r2SCAN predicts that Ti2PdPtCu2In2 [P-4m2] has a nearest-neighbour Cu–In distance of 2.71 Å, a nearest-neighbour Pd–In distance of 2.71 Å, a nearest-neighbour Ti–Cu distance of 2.72 Å and a nearest-neighbour Ti–Pt distance of 2.72 Å. r2SCAN predicts that SrWN3 [C2/m] has a shortest N–N bond length of 1.41 Å, a nearest-neighbour W–N distance of 1.77 Å and a nearest-neighbour Sr–N distance of 2.59 Å. r2SCAN gives TaW4Mo3 [Pmmm] a nearest-neighbour W–Mo distance of 2.71 Å and a nearest-neighbour Ta–W distance of 2.75 Å. r2SCAN gives Fe3NiSb12 [R-3] a nearest-neighbour Fe–Sb distance of 2.55 Å and a nearest-neighbour Ni–Sb distance of 2.58 Å. r2SCAN predicts that Ba4B8TeO19 [Cc] has a nearest-neighbour B–O distance of 1.37 Å, a nearest-neighbour Te–O distance of 1.88 Å and a nearest-neighbour Ba–O distance of 2.64 Å. r2SCAN gives CsTl(SeO4)2 [R-3] a nearest-neighbour Se–O distance of 1.62 Å, a nearest-neighbour Tl–O distance of 2.25 Å and a nearest-neighbour Cs–O distance of 3.17 Å. r2SCAN predicts that BaSrCa3 [Cmcm] has a nearest-neighbour Ba–Ca distance of 3.94 Å, a shortest Ca–Ca bond length of 3.95 Å and a nearest-neighbour Sr–Ca distance of 4.00 Å. r2SCAN+rVV10 gives Tl4Pm3YS8 [R-3m] a nearest-neighbour Y–S distance of 2.77 Å, a nearest-neighbour Pm–S distance of 2.81 Å and a nearest-neighbour Tl–S distance of 3.21 Å. r2SCAN predicts that Co6Sn2B [Fm-3m] has a nearest-neighbour Co–B distance of 1.96 Å and a nearest-neighbour Co–Sn distance of 2.66 Å. r2SCAN+U gives Na4Fe2(PO4)3 [R-3c] a nearest-neighbour P–O distance of 1.54 Å, a nearest-neighbour Fe–O distance of 2.01 Å and a nearest-neighbour Na–O distance of 2.38 Å. r2SCAN predicts that VMoRhPt [Pmmm] has a nearest-neighbour Rh–Pt distance of 2.70 Å and a nearest-neighbour V–Mo distance of 2.70 Å. r2SCAN gives Pt2B [Fddd] a nearest-neighbour Pt–B distance of 2.17 Å.